Computed values

According to PBEsol, ordered SnP0.5As0.5 (space group R3m) has a formation enthalpy of 0.1 eV per atom.
At the PBEsol level, PbSnSi (space group Imm2) shows a formation enthalpy of 0.3 eV per atom.
According to PET-MAD-S 1.6 (machine-learned potential), GaMg2 (space group P63/mmc) has a formation enthalpy of -0.1 eV per atom. Experimentally, GaMg2 (P-62c) has a formation enthalpy of -35.1 kJ/mol, or -0.12126 eV/atom (referred to solid Mg and solid Ga).
According to PET-OMAD-S (machine-learned potential), MoTi3Si2 (space group Cmmm) has a formation enthalpy of -0.6 eV per atom.
At the HSE06 level, NbIr (space group Cmmm) shows a formation enthalpy of -0.6 eV per atom.
At the LDA level, Cu3Ag5 (space group P4/mmm) (remark: doubtful: it includes the strain energy of another functional's geometry) shows a formation enthalpy of 0.1 eV per atom.
According to PBEsol, Pt2PdPbO6 (space group Cmmm) has a formation enthalpy of -0.7 eV per atom.
According to rVV10, Hf2PtSeS3Te2 (space group Cm) has a formation enthalpy of -0.9 eV per atom.
According to r2SCAN, In2SeBr4 (space group I4/mmm) has a formation enthalpy of -0.6 eV per atom.
According to SevenNet-0+D3(BJ) (machine-learned potential), ScLuGe2O7 (space group C2) has a formation enthalpy of -2.7 eV per atom.
At the PBEsol level, TlLi2AsSe4 (space group I-42m) shows a formation enthalpy of -0.6 eV per atom.
According to r2SCAN, Cs4Ag2CuAuTe4 (space group Imm2) has a formation enthalpy of -0.8 eV per atom.